Crystal; System; Method; Remark; Core-level Zn 2p binding-energy shift (relative to its element's mean in the defect-free film) [eV]
amorphous phase of InGaZnO4 (270 K/ps quench); "Zn atom (neighbours O at 1.79, 1.84 and 2.07 Å; nearest metal In at 2.94 Å; 2.11 Å from the defect) at an O vacancy (charge +2; the missing O was bonded to 1 In, 1 Ga and 1 Zn; nearest metals Zn at 2.1 Å, In at 2.5 Å, Ga at 3.0 Å, Ga at 3.1 Å and Ga at 3.5 Å)"; LAK ΔSCF on r2SCAN geometries; "not checked against measurements; a learned potential made the glass; without the cell's charged background, about 0.2 eV higher per unit of positive charge"; 0.90